First-principles data

1. paramontroseite vanadium(IV) oxide, (100)-oriented surface, film 9.3 angstroms in thickness: WC E_vac − E_F 5.58 eV; vs measured: VO2 (P21/c): work function 4.81 eV